Computed values

EAM (force field) gives Pt3Pd2Cu in P-3m1 a volume of 14 Å3/atom.